First-principles data

We ran PBEsol on zinc peroxide [Pa3̄] (uniaxially strained by +3% along [111]) and found that its volume per atom is 9.8 Å³/atom.
We ran PBEsol on the Nb-In compound Nb₅In₃ [Cmmm] and found that its density of states within about 0.2 eV of the Fermi energy is 0.641 states/eV per atom, its modulus of rigidity (Hill average) is 58.52 GPa, its Young's modulus (Voigt–Reuss–Hill average) is 155.6 GPa, its Poisson's ratio νH in the Hill approximation is 0.329, its longitudinal sound velocity vl (polycrystalline) is 5.045 km/s and its transverse elastic wave velocity in the polycrystal is 2.546 km/s.
We ran rev-vdW-DF2 on Mn1 N2 Se2 [P3̄m1] (+3% biaxial strain parallel to (0001), zero out-of-plane strain) and found that its density of states within about 0.2 eV of the Fermi energy is 0.242 states/eV per atom, its DOS spin polarization near EF is -48.70 %, its highest spin moment of any atom is 2.910 Bohr magnetons, its strain energy is 4.844 meV per atom and its average in-plane stress (tensile positive) is 1.307 GPa.
We ran r2SCAN on Al1 Co4 Ge1 Ti2 [P4/mmm] and found that its net magnetization is 0.38 Bohr magnetons per atom.
We ran MS0 on strontium magnesium iridium silicide (SrMg₂Ir₄Si₄) [I4̄2m] (2.5 GPa) and found that its density of states within about 0.4 eV of the Fermi energy is 0.382 states/eV per atom.
We ran GW (G0W0@HSE06) on chromium indium fluoride (CrInF₆) [R3̄] and found that its calculated band-gap energy is 7.42 eV.
When sodium thallium niobium oxide (Na₂TlNbO₄) [I4̄2m] ((110) in-plane biaxial strain of +2%) is calculated with mBJ, the effective mass of electrons is 0.84 m0.
When Bi1 Cl1 Mg4 Se2 [I4/mmm] is calculated with HSE06, the calculated band-gap energy is 1.42 eV.
When barium scandium gold telluride (BaScAuTe₃) [Cmcm] ((001) in-plane biaxial strain of -0.8%) is calculated with PET-OMat-S+D3(BJ) (machine-learned potential), the strain energy is 1.158 meV per atom and the average in-plane stress (tensile positive) is -0.799 GPa.
When tungsten molybdenum cobalt silicide (W₂MoCo₂Si₄) [P3m1] is calculated with HSE03+SOC, the calculated band-gap energy is 0.00 eV.
When zirconium titanium nitride (ZrTiN₂) [C2/m] (uniaxially strained by -4.5% along [100]) is calculated with PET-OMat-S (machine-learned potential), the strain energy is 22.22 meV per atom and the stress along the uniaxial loading direction (positive for tension) is -14.51 GPa.
We ran PBEsol on the Rh-Ir-Al compound RhIrAl [Fmmm] and found that its formation energy from the elements is -0.28 eV per atom.